ωB97M-V/SMD//B3LYP-D4 run on Si-O bond scission in Si(OH)₃-OHf(OH)₃ (Hf silicate cluster model) by aqueous F⁻, 1 M etchant, 3 more waters treated explicitly, associative channel (remark: this method missed its lab check; the change with temperature is unreliable; the metal has fewer neighbors than in many solids, so may react far more easily than its film; the metal may hold too few waters; forms with a further bridge, which can be much lower, were left out) finished: Gibbs energy barrier at 80 °C (largest rise from the reactants or any minimum reached first) = 63.6 kJ/mol, log10 of the Eyring rate per bond in s⁻¹ (80 °C, 1 mol/L of etchant) = 3.5
r²SCAN+rVV10 run on NH adsorption complex on clean Cu(111), intact molecule, surface coverage 1.14 nm^-2 finished: shortest bond from adsorbate N to surface Cu = 1.88 Å, largest change in N-H bond length on adsorption = -0.025 Å
r²SCAN+rVV10 run on WF₆ on the clean Ti-terminated TiN(111) surface, intact molecule, surface coverage 1.08 nm^-2 (remark: partly dissociated, with a bond stretched by over 18%; the slab's magnetism is unchecked; the slab's magnetism is probably much exaggerated; at best metastable, as a reacted form is lower in r2SCAN+rVV10) finished: shortest bond from adsorbate F to surface Ti = 2.21 Å, largest change in W-F bond length on adsorption = 0.392 Å
r²SCAN+rVV10 run on H in place of O at the 180° domain wall on (010) in polar orthorhombic (Pca21) HfO2, with the tetragonal pattern kept and the polar layers in register, charge +1, defect at (0.25, 0.25, 0.25) of the non-polar parent's cell, 4-fold O site, one defect per 53 Å² of wall (remark: not checked against measurements; uncorrected for its images' field, which can attract the wall) finished: binding energy to the wall (positive if they attract) = 0.460 eV, size of its energy difference between the two domains = 0.001 eV
r²SCAN on r²SCAN+rVV10 geometries run on amorphous InGaZnO4 with 6.9 OH per nm², C atom (bonded to 3 H and C; one of 4 alike) of intact adsorbed Si(OEt)4, coverage 0.86 per nm² (remark: one small patch, and a learned potential made the glass; the surface is metastable, as it has a lower form; partly dissociated, with a bond stretched by over 18%; a bond of the surface opens) finished: Bader charge of C (ground state) = -0.01 e, Bader charge of C (with the core hole, counting its charge) = -1.15 e, adsorbate's gain of Bader electrons with the core hole (which overstates the charge transfer) = 0.07, range of the initial-state C 1s shifts over the like atoms (highest less lowest) = 0.45 eV
binary-encounter-Bethe (BEB) theory on Hartree-Fock orbitals with an ωB97M-V threshold run on gaseous GaMe2Br, name: bromodimethylgallium (remark: not checked against measurements) finished: total electron-impact ionization cross section at 70 eV = 12.8 Å², total electron-impact ionization cross section at 100 eV = 12.3 Å², total electron-impact ionization cross section at 200 eV = 9.65 Å², total electron-impact ionization cross section at 500 eV = 5.73 Å², total electron-impact ionization cross section at 1000 eV = 3.53 Å²
ωB97M-V//r²SCAN+rVV10 run on otherwise H-covered 4H-SiC(0001) with bilayer steps, reaction SiHCl3(g) → SiHCl2* + Cl* (dissociative adsorption) at two neighbouring atoms of a step's edge (bare C and bare C), 2.62 nm² cell (remark: not checked against measurements) finished: reaction energy (from the separated reactants to the product) = -1.99 eV
ωB97M-V/SMD//B3LYP-D4 run on the aqueous oxidation of the Ge-Ge bond of GeH2F-GeH3 (a cluster model of germanium) by peracetic acid, 3 further explicit waters, etchant at 1 mol/L, multistep oxidation (remark: this method missed its lab check) finished: electronic energy of the reactant complex relative to the separated reactants = -33.4 kJ/mol, electronic energy of the first transition state relative to the separated reactants (Ge-O forms and 2 H transfers) = 5.0 kJ/mol, electronic energy of the intermediate relative to the separated reactants (adduct) = 0.3 kJ/mol, electronic energy of the product complex relative to the separated reactants = -414.0 kJ/mol
PBEsol run on clean Si(111)-2×2 with adatoms, band of the rock of SiH3 bonded to Si (2 modes per cell) at the reacting site after the step Si2H6(g) → Si2H5* + H* (at an adatom and the nearest rest atom (bare Si and bare Si)), 1.5 nm² cell (remark: not checked against measurements; the product may have lower forms) finished: infrared intensity (per cell, field normal to the surface) = 12 km/mol
PBE0-D3(BJ) run on gas-phase reaction Ti(NMe2)4 + H2S → Ti(NMe2)3(SH) + HNMe2 (remark: not checked against measurements) finished: reaction enthalpy at 298 K = -39.6 kJ/mol, reaction entropy at 298 K and 1 bar = 25 J/(mol K)
r²SCAN+rVV10 run on ZrO₂ + 18.8 at.% Lu (cation basis), orthorhombic Pbca, antipolar, with 4.69% of O sites empty to balance the dopant charge, zero stress, one Zr₂₆Lu₆O₆₁ special quasirandom structure (SQS) (remark: a more distorted form of the stress-free antipolar phase is lower) finished: mean Bader charge of Lu = 2.21 e, mean Bader charge of Zr = 2.68 e, mean Bader charge of O = -1.36 e
r²SCAN ΔSCF run on Mo(110)/m-HfO₂(010)/Mo(110) (+5.6 O/nm²), Hf atom (bonded to 6 O at 2.04 to 2.31 Å; 2.7 Å into the monoclinic HfO2(010) from the electrode's outer plane) in a stack (remark: atoms' shifts narrowly missed their lab check; one small model of the interface; a final state screened by an electron from the metal, up to 1 eV under the poorly screened one; the shift's zero is unsure by a few tenths of an eV; the frozen core made Hf's shifts 21% too large in test molecules) finished: core-level Hf 4f binding-energy shift (relative to the mean line 3 to 5.5 Å from the metal in the monoclinic HfO2(010)) = -0.71 eV
LC-ωPBE-D3(BJ)/SMD//B3LYP-D4 run on the aqueous cleavage of the Ge-O bond of Ge(OH)3-OH by HCl, 3 further explicit waters, etchant at 1 mol/L, its parts already together, associative path (remark: this method missed its lab check) finished: Gibbs energy of the reactant complex relative to the separated reactants (25 °C) = 13.2 kJ/mol, Gibbs energy of the first transition state relative to the separated reactants (Ge-Cl forms, 25 °C) = 31.2 kJ/mol, Gibbs energy of the first intermediate relative to the separated reactants (adduct, 25 °C) = 24.1 kJ/mol, Gibbs energy of the second intermediate relative to the separated reactants (adduct, 25 °C) = 9.1 kJ/mol, Gibbs energy of the third transition state relative to the separated reactants (Ge-O breaks, 25 °C) = 24.9 kJ/mol, Gibbs energy of the product complex relative to the separated reactants (25 °C) = 6.5 kJ/mol
a collision-limit estimate on CCSD(T)//PBE0-D3(BJ) with Lindemann falloff run on gas-phase reaction Rh(EtCp)(cod) → Rh(EtCp) + cod, cod: 1,5-cyclooctadiene (remark: not checked against measurements; the products need a change of spin) finished: log10 of an upper bound on the rate constant in s⁻¹ (300 °C, in 100 Pa of N2) = -14.0
transition-state theory on optB88-vdW//r²SCAN+rVV10 run on amorphous SiO₂ with 4.1×10¹⁴ OH/cm², bis(ethylbenzene)molybdenum adsorbed on a full inhibitor layer of (dimethylamino)trimethylsilane (bound by SiMe3(NMe2) + H* → SiC3H9* + C2H7N; 2.8 per nm²), less one molecule per cell,, lateral cell area: 1.45 nm² (remark: not checked against measurements; one patch of a glass that a learned potential made; the slab has a lower form; with estimated vibrations) finished: Arrhenius activation energy of molecular desorption (250 °C) = 1.06 eV, log10 of the rate constant of molecular desorption in s⁻¹ (150 °C) = 5.8, log10 of the rate constant of molecular desorption in s⁻¹ (250 °C) = 8.3, log10 of the rate constant of molecular desorption in s⁻¹ (350 °C) = 9.9
r2SCAN run on amorphous GaZnO_x (Ga/Zn = 1/5), O atom (bonded to 1 Ga and 3 Zn; 2.57 Å from the defect) at an O vacancy (charge 0; the missing O was bonded to 1 Ga and 2 Zn; nearest metals Ga at 1.6 Å, Zn at 1.7 Å, Zn at 2.4 Å, Zn at 2.8 Å and Zn at 2.8 Å) (remark: such values missed their lab check; a learned potential made the glass) finished: quadrupole coupling C_Q of ¹⁷O = 2.17 MHz, field-gradient asymmetry η = 0.05